Calculated properties

crystal & case & theory & remark & increase in s-electron count within the atomic sphere relative to the same atom without the defect \\
\hline
amorphous InGaZnO4 (cooled at 3 K/ps) & Zn atom (with a share of the trapped electrons; neighbours O at 1.98, 1.99 and 2.05 Å; nearest metal Ga at 2.51 Å; 1.45 Å from the defect) at an O vacancy (charge 0; the missing O was bonded to 2 Ga and 1 Zn; nearest metals Ga at 1.4 Å, Zn at 1.4 Å, Ga at 2.1 Å, Zn at 3.5 Å and Zn at 3.6 Å) & r2SCAN meta-GGA & a learned potential made the glass & 0.05 \\